| Compound | Space group | Case | Method | Remark | Result |
|---|---|---|---|---|---|
| RhVTi | P2/c | biaxial ε<sub>∥</sub> = +3%, (001) plane | optPBE-vdW | - | density of states N(E) averaged over approximately E<sub>F</sub> ± 0.4 eV 1.124 states/eV per atom |
| SnZrSe<sub>4</sub> | - | sheet, biaxial in-plane strain ε = +1% | GGA-PBEsol | - | density of states N(E) averaged over approximately E<sub>F</sub> ± 0.2 eV 0.209 states/eV per atom; strain energy per atom 1.648 meV atom⁻¹; mean in-plane stress (σ<sub>xx</sub> + σ<sub>yy</sub>)/2 (negative in compression) 0.668 N/m |
| CrLiTl<sub>2</sub>H<sub>6</sub> | P-3m1 | - | GGA-PBEsol | - | heat of formation 0.10 eV atom⁻¹ |
| Au<sub>2</sub>RbPSe<sub>4</sub> | I222 | biaxial ε<sub>∥</sub> = +0.75%, (001) plane | MVS | - | computed min. direct gap 1.666 eV |
| NbHfCSi | P-3m1 | - | SOGGA | - | heat of formation -0.79 eV atom⁻¹ |
| V8CrW | C2/m | - | MACE-MPA-0 (machine-learned potential) | - | VRH shear modulus G 51.40 GPa; VRH Young's modulus 142.9 GPa; ν<sub>H</sub> 0.390; longitudinal wave velocity of the polycrystalline aggregate 5.984 km/s; v<sub>t</sub> (polycrystal) 2.543 km/s; Debye temperature Θ<sub>D</sub> from the average sound velocity 360.0 K |
| BeCd<sub>5</sub>S<sub>3</sub>Te<sub>3</sub> | Cm | - | GGA-PBEsol | - | heat of formation -0.50 eV atom⁻¹ |
| BiInCs<sub>2</sub>I<sub>6</sub> | R3 | - | r²SCAN | doubtful; without LO-TO splitting | top zone-centre optical mode 111 cm⁻¹ |
| Pb2Hg2SSe3 | R3m | - | PET-OMat-S (machine-learned potential) | - | heat of formation -0.27 eV atom⁻¹ |
| C<sub>22</sub>H<sub>12</sub>Se<sub>4</sub> | P-1 | - | rVV10 | - | bulk modulus B 16 GPa |
| ZnIn4P4Se | R3m | +0.8% biaxial strain in the (0001) plane | MS1 | - | computed band-gap energy 0.96 eV |
| CdK<sub>2</sub>Cs<sub>2</sub>AsP | R-3m | R-3m-ordered, unlike-pair fraction 100% | HSE | - | mean atomic volume 42.8 A^3/atom |